Calculated properties

HSE06 on r2SCAN+rVV10 geometries run on 8-formula-unit anatase TiO2 supercell with 1 Si substituted for Ti, P-42m structure at its equilibrium lattice parameters (remark: not checked against measurements) finished: calculated energy gap = 3.34 eV
LAK run on orthorhombic Ge2Sc (space group Cmcm) (remark: not checked against measurements) finished: ballistic-limit conductance per cross-sectional area, current crossing the (001) plane = 0.697 ×10¹⁵ S/m², ballistic-limit conductance per cross-sectional area, current crossing the (100) plane = 0.595 ×10¹⁵ S/m², ballistic-limit conductance per cross-sectional area, current crossing the (010) plane = 0.440 ×10¹⁵ S/m², ballistic-limit conductance per cross-sectional area, current crossing the (110) plane = 0.588 ×10¹⁵ S/m², ballistic-limit conductance per cross-sectional area, current crossing the (101) plane = 0.625 ×10¹⁵ S/m², ballistic-limit conductance per cross-sectional area, current crossing the (011) plane = 0.693 ×10¹⁵ S/m²
r2SCAN+rVV10 run on H-capped silicon (100)-(2×1) surface, one H on each atom of the dimers, reaction Si-H* + Ru(cymene)(chd) → Si-Ru(cymene)(chd·H)* (Ru(cymene)(chd) = (1,3-cyclohexadiene)(p-cymene)ruthenium), simulation cell cross-section 1.18 nm² (remark: this method missed its lab check on barriers; a lower path may exist; the saddle covers only part of the step) finished: transition-state energy relative to the separated reactants = 0.73 eV
r2SCAN with semicore states run on low-density amorphous structure of InGaZnO4 at 5.24 grams per cubic centimetre, Zn atom (bonded to 4 O at 1.96 to 2.00 Å), quenched, defect-free, sample ID 2 (remark: such values missed their lab check; a learned potential made the glass) finished: C_Q(⁶⁷Zn) = 27.1 MHz
HISS run on an O vacancy in amorphous In-Ga-Zn oxide (In:Ga:Zn = 2:3:1), mean over samples (remark: a learned potential made the glass; not checked against measurements) finished: trap depth below EC of the (+2/0) level, with the energetically preferred site taken for each charge = 0.15 eV
r2SCAN-D4//PBE0-D3(BJ) run on gas-phase reaction GaCl3(C2H4) → GaCl3 + C2H4 (remark: this method missed its lab check) finished: bond dissociation enthalpy (BDE) at 298 K = 46.1 kJ/mol
ωB97M-V//ωB97X-D3(BJ) run on gas-phase ligand exchange Ir(acac)(cod) + Si2H6 → IrH(cod) + CH3C(O)CHC(CH3)OSiH2SiH3, acac: acetylacetonate, cod: 1,5-cyclooctadiene finished: Eckart tunneling coefficient of the highest-lying transition state at 100 °C = 1, Eckart tunneling coefficient of the highest-lying transition state at 200 °C = 1, Eckart tunneling coefficient of the highest-lying transition state at 300 °C = 1, Eckart tunneling coefficient of the highest-lying transition state at 400 °C = 1
DFT-r2SCAN run on monoclinic O2Zr, substitutional Al on the Zr site, M_tot = 2 μ_B at q = +1, M_tot = 1 μ_B at q = 0 (remark: the same atoms are lower as another defect; from an extrapolated curve; such values missed their lab check) finished: reorganization energy in charge state +1, from the optimized geometry of charge state 0 = 0.65 eV, Huang–Rhys S of the final charge state +1 after a vertical transition at the geometry of charge state 0 = 16
HSEsol run on low quartz (O2Si), substitutional Fe on the Si site, ground-state configuration in each charge state (remark: the supercell may bias an open shell's anisotropy; not checked against measurements) finished: lowest principal value of the elastic dipole tensor for q = +1, EF = E_VBM (positive = expansive) = -1.8 eV, intermediate principal component of the defect elastic dipole in charge state +1, Fermi energy at the valence-band maximum, positive for a defect that expands the host = -1.2 eV, largest principal elastic dipole component, q = +1, Fermi level referenced to and set at the VBM (positive sign for lattice dilation) = -0.2 eV
r2SCAN+rVV10 run on polar o-phase (Pca21) HfO2 (001) film with 6 layers of metal ions and vacuum on both sides, polar direction [001], 1×2 periodicity, 2 each of OH⁻/H⁺ adsorbed on the positive/negative surface, 2 Hf-site Al and 1 V_O, all per 52 Å² cell, dopants in the film's center (remark: not checked against measurements; the doped film is only metastable) finished: mean CN_eff(Al) = 4.4, mean aluminum bond length ⟨d⟩ = 1.820 Å, average net Bader charge per Al atom = 2.50 e, smallest aluminum–aluminum spacing = 3.19 Å, smallest separation between aluminum and a vacant oxygen site = 3.41 Å, average change in the vectors between bonded atoms far from any dopant = 0.15 Å
ωB97M(2)//PBE0-D3(BJ) run on gas-phase reaction AlH(CH3)Cl → Al(CH2)Cl + H2 (remark: the same calculation in ωB97M-V missed its lab check on main-group barriers) finished: single-step activation enthalpy at 298 K = 316.2 kJ/mol
r2SCAN+rVV10 run on t-Hf0.5Zr0.5O2 (100) slab in vacuum (P42/nmc, 8 cation layers), indices based on a 3.6 × 3.6 × 5.2 Å unit cell, layered Hf/Zr ordering, 5 adsorbed H2O per face, 37 Å² surface cell (remark: not checked against measurements) finished: abs. IP polar displacement, cations vs. anions, film center = 0.028 Å, absolute value of the out-of-plane polar displacement u_OOP (cations relative to anions, slab centre) = 0.004 Å
HSE06 on r2SCAN geometries run on a-InGaZnO (In:Ga:Zn = 1:1:2), O atom (neighbours Ga at 1.88 Å (which has 4 O), Zn at 2.06 Å (4 O), In at 2.11 Å (5 O); 2.51 Å from the defect) at an O vacancy holding two H (charge +1; as two H on metals; the missing O was bonded to 1 Ga and 2 Zn; nearest metals Ga at 1.9 Å, Zn at 2.0 Å, Zn at 2.2 Å, Zn at 3.2 Å and Ga at 3.3 Å) (remark: a learned potential made the glass; the structure isn't a minimum in HSE06; this form is never the stable one in HSE06) finished: isotropic ¹⁷O hyperfine constant a_iso = -8.6 MHz, ¹⁷O hyperfine tensor eigenvalue closest to zero = 4.7 MHz, principal ¹⁷O hyperfine coupling constant of intermediate magnitude = 4.9 MHz, oxygen-17 principal hyperfine parameter A of largest magnitude = -35.6 MHz
PBE0-D3(BJ) run on gas-phase reaction ReCp(CO)2(NCMe) → ReCp(CO)2 + MeCN, NCMe: acetonitrile (remark: not checked against measurements) finished: bond dissociation enthalpy (BDE) at 298 K = 183.8 kJ/mol, reaction entropy change at 298 K, 1 bar = 144 J/(mol K)
ωB97M-V//ωB97X-D3(BJ) run on gas-phase dissociation InMe2(OMe)⁺ → InMe2 + OCH3⁺ (rearranged) (remark: not checked against measurements) finished: energy of dissociation at 0 K = 2.29 eV
PBEsol on r2SCAN+rVV10 geometries run on RP-type layered perovskite Ca2TiO4, P42/ncm film, (001) orientation, biaxial strain of +2%, a ≤ b along the ideal Ruddlesden-Popper axes (remark: not checked against measurements) finished: a-axis Born effective charge averaged over the Ca atoms = 2.32 e, mean Ca BEC along b = 2.32 e, mean Born effective charge Z*cc of Ca = 2.63 e, a-axis Born effective charge averaged over the Ti atoms = 6.78 e, mean Ti BEC along b = 6.78 e, mean Born effective charge Z*cc of Ti = 5.27 e
DFT-PBEsol run on RuSi (space group Pm-3m), randomly placed interstitial O atoms, 11.8 per 100 lattice sites (remark: many defects may have changed form on relaxing; a cell changed shape, which a film might not allow) finished: g(EF), electronic density of states per atom at the Fermi level = 0.25 states/(eV atom)
rev-vdW-DF2 run on fragmentation of adsorbed WO(OH)Cl2 into WOCl2 and OH adspecies on Si-terminated t-WSi2(112) (remark: the surface itself rearranges) finished: W-O separation at the saddle point for the dissociating bond = 2.84 Å, TS imaginary mode frequency with a frozen slab (absolute value) = 91 cm-1, Bader charge on the adsorbate in the transition state (net) = -2.21 e, ZPE difference between transition state and initial state = -0.03 eV
B2GP-PLYP-D3(BJ)//ωB97X-D3(BJ) run on gas-phase dissociation n-C5H12 → CH3CHCH2CH2CH3 + H, parent molecule: pentane (remark: not checked against measurements) finished: 0 K bond dissociation energy = 4.08 eV
rev-vdW-DF2 run on HCl adsorbed on Al-terminated RuAl(100) (remark: this method missed its lab check) finished: adsorption energy E_ads (negative = bound) = -0.30 eV
HSE06 on r2SCAN geometries run on a-InGaZnO (In:Ga:Zn = 5:1:6), O atom (neighbours Zn at 1.90 Å (which has 3 O), Zn at 2.00 Å (4 O), In at 2.05 Å (4 O); 2.77 Å from the defect) at an O vacancy holding one H (charge 0; as H on metal; the missing O was bonded to 1 In and 3 Zn; nearest metals Zn at 1.9 Å, Zn at 2.0 Å, In at 2.2 Å, Zn at 2.2 Å and Zn at 3.1 Å) (remark: not checked against measurements; a learned potential made the glass; it may ionize in a larger cell; this form is never the stable one in HSE06) finished: isotropic ¹⁷O hyperfine constant a_iso = -63.8 MHz, ¹⁷O hyperfine tensor eigenvalue closest to zero = -59.6 MHz, principal ¹⁷O hyperfine coupling constant of intermediate magnitude = -60.4 MHz, oxygen-17 principal hyperfine parameter A of largest magnitude = -71.6 MHz
ωB97X-D3(BJ) run on gaseous SiH3(NH2)⁺, doublet, cation of: aminosilane finished: Hirshfeld atomic charge of Si = 0.54 e, min. Hirshfeld charge, single terminal H on central Si = -0.01 e, highest Hirshfeld atomic charge of a terminal hydrogen bound to the central silicon = 0.00 e, sum of Hirshfeld atomic charges in the amido ligand = 0.48 e, integrated spin density on the Si atom (Hirshfeld partitioning) = 0.06, min. Hirshfeld spin pop. per terminal H on central Si = 0.01
DD-RSH-CAM run on monoclinic As2Se3 (space group C2/m), Na interstitial defect finished: minimum Na–Se interatomic distance in charge state +1 = 2.79 Å
HSE06 on r2SCAN geometries run on amorphous Ga2O3, Ga atom (with a share of the trapped electrons; neighbours O at 1.88, 1.98 and 2.04 Å; nearest metal Ga at 2.63 Å; 1.52 Å from the defect) at an O vacancy (charge 0; the missing O was bonded to 3 Ga; nearest metals Ga at 1.5 Å, Ga at 1.6 Å, Ga at 2.5 Å, Ga at 3.3 Å and Ga at 3.3 Å) (remark: such values missed their lab check; a learned potential made the glass) finished: nuclear quadrupole coupling constant C_Q of ⁷¹Ga = -30.0 MHz, ηQ = 0.73